Within AM05, tetragonal Ca2SrZr2O7 (I4/mmm) is found to have a mean electron effective mass of 0.52 m_e. monoclinic YLuF2Cl4 (C2) was studied in r2SCAN-L (remark: doubtful), where its mean electron effective mass equals 2.28 m_e. orthorhombic MgScNO (Pmma) was studied in HSE06 (remark: doubtful), where its mean electron effective mass equals 0.68 m_e. orthorhombic CsLi2Sb (Amm2) was studied in HSE06, where its mean electron effective mass equals 0.26 m_e. Within r2SCAN+D3(BJ), tetragonal ordered RbNaSe0.5Te0.5 (P4mm) is found to have a mean electron effective mass of 0.26 m_e. orthorhombic ordered Sc0.2Ga0.6In0.2N (Imm2) was studied in r2SCAN, where its mean electron effective mass equals 0.46 m_e. Within HLE17, monoclinic Sb3GaSe4Te2 (Cm) is found to have a mean electron effective mass of 0.40 m_e. Within LDA, Sr2CN2ClBr (Cm) is found to have a mean electron effective mass of 0.44 m_e. Within N12, orthorhombic ordered Ga0.2Al0.8As (Imm2) (remark: doubtful) is found to have a mean electron effective mass of 0.33 m_e. triclinic Bi2In2S5O (P1) was studied in r2SCAN+D3(BJ), where its mean electron effective mass equals 0.58 m_e. rhombohedral ordered Ga0.8Al0.2N (R3m) was studied in r2SCAN, where its mean electron effective mass equals 0.20 m_e. trigonal ordered Cd0.5Zn0.5S0.75Se0.25 (P3m1) was studied in r2SCAN, where its mean electron effective mass equals 0.16 m_e. tetragonal Tl2ZnGeS4 (I-42m) was studied in HSE06, where its mean electron effective mass equals 0.31 m_e. LiHfIrSn (F-43m) was studied in PBEsol (remark: doubtful: two programs disagree under PBEsol), where its mean electron effective mass equals 6.22 m_e. tetragonal RbAgTe (P4/nmm) was studied in PBEsol, where its mean electron effective mass equals 0.13 m_e. Within PBEsol, tetragonal KNaCdTe2 (I-4m2) is found to have a mean electron effective mass of 0.13 m_e.